First-principles data

[PET-OMat-S (machine-learned potential)] Ru2Al3 intermetallic in I4/mmm, No. 139, point defect Ti_Al (next to 6 Al and 8 Ru), 1 out of 15: substitutional energy = -0.51 eV
[SCAN+rVV10] Ti8CN4 in P-4m2, Nb substituting for Ti (site 4 of 4), 1 in 16 (remark: doubtful: it includes the strain energy of another functional's geometry): substitutional energy = 0.74 eV
[r²SCAN] Ti3Ru in Fm-3m, W substituting for Ti (next to 4 Ru and 4 Ti), 1 in 24: substitutional energy = 0.78 eV
[r²SCAN] tungsten carbide (W4C3) in I4/mmm, No. 139, point defect Si_C (site 2 of 2), 1 out of 15: substitutional energy = 3.33 eV
[r²SCAN] ordered ScP0.5As0.5 in R-3m, No. 166, point defect Se_P, 1 out of 13 (remark: doubtful): substitutional energy = -1.07 eV
[PBEsol] Mg4La2PtPd in Amm2, Ba substituting for La (next to 10 Mg and 3 Pd), 1 in 6: substitutional energy = 0.54 eV
[r²SCAN] InBi2S4I in C2/m, No. 12, point defect As_S (next to 1 Bi and 2 In), 1 out of 24: substitutional energy = 2.17 eV
[SevenNet-0 (machine-learned potential)] A15 PdV3, point defect Li_V, 1 out of 24: substitutional energy = 0.40 eV
[HSE06] Nb3Au2 in I4/mmm, Ti substituting for Nb (next to 2 Au and 12 Nb), 1 in 15: substitutional energy = 0.29 eV
[optB88-vdW] potassium gold sulfide (KAuS3) in C2/c, No. 15, point defect Sr_K, 1 out of 6 (remark: doubtful: it includes the strain energy of another functional's geometry): substitutional energy = -0.50 eV
[MS1] ordered In0.5Al0.5P0.5Sb0.5 in R3m, No. 160, point defect Mg_In (next to 4 Sb), 1 out of 8 (remark: doubtful: it includes the strain energy of another functional's geometry): substitutional energy = -0.63 eV
[OFR2] rock-salt CdS in Fm-3m, No. 225, point defect Er_Cd, 1 out of 16 (remark: doubtful: it includes the strain energy of another functional's geometry): substitutional energy = -3.34 eV
[PET-OMAD-S (machine-learned potential)] GeSi5 in P2, C substituting for Ge, 1 in 8: substitutional energy = 0.97 eV
[PET-OMat-S (machine-learned potential)] Zr2PS2 in R-3m, No. 166, point defect C_S, 1 out of 14 (remark: doubtful: it includes the strain energy of another functional's geometry): substitutional energy = 3.77 eV
[SG4] Zr2AuAg intermetallic in I4/mmm, No. 139, point defect In_Au, 1 out of 8: substitutional energy = 0.32 eV
[r²SCAN] Ca2PtNiN in P4/mmm, Pd substituting for Pt, 1 in 6: substitutional energy = 0.50 eV
[PBEsol] Ba2HgO2Br2 in C2/m, Te substituting for Br, 1 in 8: substitutional energy = 2.91 eV
[r²SCAN] Au8Sn intermetallic in I4/mmm, No. 139, point defect Bi_Sn, 1 out of 8: substitutional energy = 0.46 eV
[optPBE-vdW] barium strontium tantalum oxide (Ba3SrTa2O9) in P-3m1, No. 164, point defect Zn_Ta, 1 out of 4 (remark: doubtful: it includes the strain energy of another functional's geometry): substitutional energy = 10.94 eV
[MS-PBEl] calcium tantalum oxide (Ca6TaO8) in I4/mmm, No. 139, point defect P_O (6-fold site), 1 out of 16 (remark: doubtful: it includes the strain energy of another functional's geometry): substitutional energy = 4.52 eV
[WC] zirconium nickel phosphide (Zr2Ni2P3) in P-1, No. 2, point defect Au_Ni (site 1 of 2), 1 out of 8 (remark: doubtful: it includes the strain energy of another functional's geometry): substitutional energy = 1.89 eV
[r²SCAN] magnesium silver antimonide (MgAgSb) in I-4c2, No. 120, point defect Bi_Sb, 1 out of 8: substitutional energy = 0.40 eV
[PBEsol] barium tungsten oxide (BaW2O6) in C2/m, No. 12, point defect Nb_W, 1 out of 8: substitutional energy = -1.78 eV
[r2SCAN+SOC] MgMoIr2 in P4/mmm, Ru substituting for Ir, 1 in 16 (remark: doubtful: it includes the strain energy of another functional's geometry): substitutional energy = 0.80 eV
[PET-MAD-S 1.6 (machine-learned potential)] anticotunnite Mg2Si, point defect Ca_Mg (13-fold site), 1 out of 32: substitutional energy = -1.10 eV
[PBEsol] Rh5Sc2B2Ge in P4/mbm, No. 127, point defect Zr_Sc, 1 out of 8: substitutional energy = 0.36 eV
[MACE-MPA-0+D3(BJ) (machine-learned potential)] hafnium tin selenide (HfSnSe4) in P-3m1, No. 164, point defect Ga_Hf, 1 out of 4: substitutional energy = 3.46 eV
[LDA] zinc-blende GaN in F-43m, Cl substituting for N, 1 in 16 (remark: doubtful: it includes the strain energy of another functional's geometry): substitutional energy = 4.47 eV
[HSE06] lanthanum tin oxide (La3SnO3) in P-1, No. 2, point defect As_O (site 3 of 3), 1 out of 12: substitutional energy = 4.22 eV
[PBEsol] MgHfNiCu intermetallic in F-43m, No. 216, point defect Co_Cu, 1 out of 8: substitutional energy = -0.31 eV
[MACE-MPA-0 (machine-learned potential)] CdAl2Te4 in P-42m, Zn substituting for Al, 1 in 8: substitutional energy = 0.27 eV
[rVV10] tungsten tin sulfide (WSnS4) in P-3m1, No. 164, point defect Se_S (site 3 of 4), 1 out of 24: substitutional energy = 0.43 eV